{"formula": "Al1 S1 Si2", "sg": "P-3m1, #164", "case": "temperature: 300", "xc": "r2SCAN+D4", "lattice thermal conductivity in its best direction at 300 K by the Boltzmann equation in r2SCAN [W/(m K)]": 43.83, "mean lattice thermal conductivity with one isotope of each element at 300 K by the Boltzmann equation in r2SCAN [W/(m K)]": 30.82, "share of the heat-carrying phonons' scattering that is by four-phonon collisions at 300 K by the Boltzmann equation in r2SCAN [%]": 5.8, "free path beyond which half of the heat is carried at 300 K by the Boltzmann equation in r2SCAN [nm]": 79.2, "lattice thermal conductivity along a at 300 K by the Boltzmann equation in r2SCAN [W/(m K)]": 43.83, "lattice thermal conductivity along b at 300 K by the Boltzmann equation in r2SCAN [W/(m K)]": 43.83}
{"formula": "Be2 S1 Se1", "sg": "I-42d, #122", "case": "temperature: 300", "xc": "r²SCAN", "lattice thermal conductivity in its best direction at 300 K by the Boltzmann equation in r2SCAN [W/(m K)]": 61.38, "mean lattice thermal conductivity with one isotope of each element at 300 K by the Boltzmann equation in r2SCAN [W/(m K)]": 66.74, "share of the heat-carrying phonons' scattering that is by four-phonon collisions at 300 K by the Boltzmann equation in r2SCAN [%]": 3.0, "free path beyond which half of the heat is carried at 300 K by the Boltzmann equation in r2SCAN [nm]": 313.2, "lattice thermal conductivity along a at 300 K by the Boltzmann equation in r2SCAN [W/(m K)]": 52.51, "lattice thermal conductivity along b at 300 K by the Boltzmann equation in r2SCAN [W/(m K)]": 52.51}
{"formula": "Hf1 S1 Se2", "sg": "P2_1/m, #11", "case": "temperature: 300", "xc": "r2SCAN+rVV10", "lattice thermal conductivity in its best direction at 300 K by the Boltzmann equation in r2SCAN [W/(m K)]": 3.76, "mean lattice thermal conductivity with one isotope of each element at 300 K by the Boltzmann equation in r2SCAN [W/(m K)]": 2.13, "share of the heat-carrying phonons' scattering that is by four-phonon collisions at 300 K by the Boltzmann equation in r2SCAN [%]": 21.0, "free path beyond which half of the heat is carried at 300 K by the Boltzmann equation in r2SCAN [nm]": 6.0}
{"formula": "Ca2PrAs2Br", "sg": "P-3m1", "case": "temperature: 300", "xc": "r2SCAN+rVV10", "lattice thermal conductivity in its best direction at 300 K by the Boltzmann equation in r2SCAN [W/(m K)]": 2.75, "mean lattice thermal conductivity with one isotope of each element at 300 K by the Boltzmann equation in r2SCAN [W/(m K)]": 2.26, "share of the heat-carrying phonons' scattering that is by four-phonon collisions at 300 K by the Boltzmann equation in r2SCAN [%]": 16.9, "free path beyond which half of the heat is carried at 300 K by the Boltzmann equation in r2SCAN [nm]": 13.9, "lattice thermal conductivity along a at 300 K by the Boltzmann equation in r2SCAN [W/(m K)]": 2.75, "lattice thermal conductivity along b at 300 K by the Boltzmann equation in r2SCAN [W/(m K)]": 2.75}
{"formula": "In7 N8 Y1", "sg": "P3m1, #156", "case": "temperature: 300, grain: 20", "xc": "r2SCAN+rVV10", "lattice thermal conductivity in its best direction at 300 K by the Boltzmann equation in r2SCAN [W/(m K)]": 54.91, "mean lattice thermal conductivity with one isotope of each element at 300 K by the Boltzmann equation in r2SCAN [W/(m K)]": 49.85, "share of the heat-carrying phonons' scattering that is by four-phonon collisions at 300 K by the Boltzmann equation in r2SCAN [%]": 6.0, "free path beyond which half of the heat is carried at 300 K by the Boltzmann equation in r2SCAN [nm]": 150.3, "lattice thermal conductivity along a at 300 K by the Boltzmann equation in r2SCAN [W/(m K)]": 46.54, "lattice thermal conductivity along b at 300 K by the Boltzmann equation in r2SCAN [W/(m K)]": 46.54}
{"formula": "As2 Ca1 O6", "sg": "P-31m, #162", "case": "temperature: 300", "xc": "r²SCAN", "lattice thermal conductivity in its best direction at 300 K by the Boltzmann equation in r2SCAN [W/(m K)]": 21.77, "mean lattice thermal conductivity with one isotope of each element at 300 K by the Boltzmann equation in r2SCAN [W/(m K)]": 17.27, "share of the heat-carrying phonons' scattering that is by four-phonon collisions at 300 K by the Boltzmann equation in r2SCAN [%]": 3.3, "free path beyond which half of the heat is carried at 300 K by the Boltzmann equation in r2SCAN [nm]": 35.0, "lattice thermal conductivity along a at 300 K by the Boltzmann equation in r2SCAN [W/(m K)]": 21.77, "lattice thermal conductivity along b at 300 K by the Boltzmann equation in r2SCAN [W/(m K)]": 21.77}
{"formula": "Cu1 Li2 S4 Ta1", "sg": "P-42m, #111", "case": "temperature: 300", "xc": "r²SCAN", "lattice thermal conductivity in its best direction at 300 K by the Boltzmann equation in r2SCAN [W/(m K)]": 7.80, "mean lattice thermal conductivity with one isotope of each element at 300 K by the Boltzmann equation in r2SCAN [W/(m K)]": 4.28, "share of the heat-carrying phonons' scattering that is by four-phonon collisions at 300 K by the Boltzmann equation in r2SCAN [%]": 19.9, "free path beyond which half of the heat is carried at 300 K by the Boltzmann equation in r2SCAN [nm]": 49.9, "lattice thermal conductivity along a at 300 K by the Boltzmann equation in r2SCAN [W/(m K)]": 2.50, "lattice thermal conductivity along b at 300 K by the Boltzmann equation in r2SCAN [W/(m K)]": 2.50}
{"formula": "SnGe4Si5", "sg": "I-4", "case": "temperature: 300", "xc": "r²SCAN", "lattice thermal conductivity in its best direction at 300 K by the Boltzmann equation in r2SCAN [W/(m K)]": 33.12, "mean lattice thermal conductivity with one isotope of each element at 300 K by the Boltzmann equation in r2SCAN [W/(m K)]": 36.03, "share of the heat-carrying phonons' scattering that is by four-phonon collisions at 300 K by the Boltzmann equation in r2SCAN [%]": 6.0, "free path beyond which half of the heat is carried at 300 K by the Boltzmann equation in r2SCAN [nm]": 844.4, "lattice thermal conductivity along a at 300 K by the Boltzmann equation in r2SCAN [W/(m K)]": 33.12, "lattice thermal conductivity along b at 300 K by the Boltzmann equation in r2SCAN [W/(m K)]": 33.12}
{"formula": "Al2 Ge1 N4 Zn1", "sg": "I-4, #82", "case": "temperature: 300", "xc": "r²SCAN", "lattice thermal conductivity in its best direction at 300 K by the Boltzmann equation in r2SCAN [W/(m K)]": 73.86, "mean lattice thermal conductivity with one isotope of each element at 300 K by the Boltzmann equation in r2SCAN [W/(m K)]": 78.43, "share of the heat-carrying phonons' scattering that is by four-phonon collisions at 300 K by the Boltzmann equation in r2SCAN [%]": 2.5, "free path beyond which half of the heat is carried at 300 K by the Boltzmann equation in r2SCAN [nm]": 420.3, "lattice thermal conductivity along a at 300 K by the Boltzmann equation in r2SCAN [W/(m K)]": 70.26, "lattice thermal conductivity along b at 300 K by the Boltzmann equation in r2SCAN [W/(m K)]": 70.26}
{"formula": "As1 Ga1 Ge2 Si4", "sg": "I-42m, #121", "case": "temperature: 300", "xc": "r²SCAN", "lattice thermal conductivity in its best direction at 300 K by the Boltzmann equation in r2SCAN [W/(m K)]": 93.25, "mean lattice thermal conductivity with one isotope of each element at 300 K by the Boltzmann equation in r2SCAN [W/(m K)]": 108.71, "share of the heat-carrying phonons' scattering that is by four-phonon collisions at 300 K by the Boltzmann equation in r2SCAN [%]": 11.7, "free path beyond which half of the heat is carried at 300 K by the Boltzmann equation in r2SCAN [nm]": 570.2, "lattice thermal conductivity along a at 300 K by the Boltzmann equation in r2SCAN [W/(m K)]": 93.25, "lattice thermal conductivity along b at 300 K by the Boltzmann equation in r2SCAN [W/(m K)]": 93.25}
{"formula": "Al1 F1 O1", "sg": "P-6m2, #187", "case": "temperature: 300", "xc": "r²SCAN", "lattice thermal conductivity in its best direction at 300 K by the Boltzmann equation in r2SCAN [W/(m K)]": 74.79, "mean lattice thermal conductivity with one isotope of each element at 300 K by the Boltzmann equation in r2SCAN [W/(m K)]": 55.50, "share of the heat-carrying phonons' scattering that is by four-phonon collisions at 300 K by the Boltzmann equation in r2SCAN [%]": 6.5, "free path beyond which half of the heat is carried at 300 K by the Boltzmann equation in r2SCAN [nm]": 32.7, "lattice thermal conductivity along a at 300 K by the Boltzmann equation in r2SCAN [W/(m K)]": 45.81, "lattice thermal conductivity along b at 300 K by the Boltzmann equation in r2SCAN [W/(m K)]": 45.81}
{"formula": "Cr7 Cs6 Te10", "sg": "Amm2, #38", "case": "temperature: 300", "xc": "r²SCAN", "remark": "without scattering by spins", "lattice thermal conductivity in its best direction at 300 K by the Boltzmann equation in r2SCAN [W/(m K)]": 0.49, "mean lattice thermal conductivity with one isotope of each element at 300 K by the Boltzmann equation in r2SCAN [W/(m K)]": 0.40, "lattice thermal conductivity along a at 300 K by the Boltzmann equation in r2SCAN [W/(m K)]": 0.44, "lattice thermal conductivity along b at 300 K by the Boltzmann equation in r2SCAN [W/(m K)]": 0.25, "lattice thermal conductivity along c at 300 K by the Boltzmann equation in r2SCAN [W/(m K)]": 0.49}
{"formula": "SiTe2", "sg": "Fdd2", "case": "temperature: 300", "xc": "r²SCAN", "lattice thermal conductivity in its best direction at 300 K by the Boltzmann equation in r2SCAN [W/(m K)]": 0.38, "mean lattice thermal conductivity with one isotope of each element at 300 K by the Boltzmann equation in r2SCAN [W/(m K)]": 0.31, "share of the heat-carrying phonons' scattering that is by four-phonon collisions at 300 K by the Boltzmann equation in r2SCAN [%]": 26.8, "free path beyond which half of the heat is carried at 300 K by the Boltzmann equation in r2SCAN [nm]": 3.4, "lattice thermal conductivity along a at 300 K by the Boltzmann equation in r2SCAN [W/(m K)]": 0.38, "lattice thermal conductivity along b at 300 K by the Boltzmann equation in r2SCAN [W/(m K)]": 0.31}
{"formula": "As1 B1 Be8 S6 Se2", "sg": "P3m1, #156", "case": "temperature: 300", "xc": "r²SCAN", "lattice thermal conductivity in its best direction at 300 K by the Boltzmann equation in r2SCAN [W/(m K)]": 88.73, "mean lattice thermal conductivity with one isotope of each element at 300 K by the Boltzmann equation in r2SCAN [W/(m K)]": 86.06, "share of the heat-carrying phonons' scattering that is by four-phonon collisions at 300 K by the Boltzmann equation in r2SCAN [%]": 4.3, "free path beyond which half of the heat is carried at 300 K by the Boltzmann equation in r2SCAN [nm]": 132.2, "lattice thermal conductivity along a at 300 K by the Boltzmann equation in r2SCAN [W/(m K)]": 88.73, "lattice thermal conductivity along b at 300 K by the Boltzmann equation in r2SCAN [W/(m K)]": 88.73}
{"formula": "Be1 O12 W6", "sg": "R3, #146", "case": "temperature: 300", "xc": "r²SCAN", "lattice thermal conductivity in its best direction at 300 K by the Boltzmann equation in r2SCAN [W/(m K)]": 19.46, "mean lattice thermal conductivity with one isotope of each element at 300 K by the Boltzmann equation in r2SCAN [W/(m K)]": 17.82, "share of the heat-carrying phonons' scattering that is by four-phonon collisions at 300 K by the Boltzmann equation in r2SCAN [%]": 2.2, "free path beyond which half of the heat is carried at 300 K by the Boltzmann equation in r2SCAN [nm]": 268.2, "lattice thermal conductivity along a at 300 K by the Boltzmann equation in r2SCAN [W/(m K)]": 16.86, "lattice thermal conductivity along b at 300 K by the Boltzmann equation in r2SCAN [W/(m K)]": 16.86}
{"formula": "Sn1 Te3 Zr1", "sg": "R-3, #148", "xc": "r²SCAN", "lattice thermal conductivity in its best direction at 300 K by the Boltzmann equation in r2SCAN [W/(m K)]": 0.64}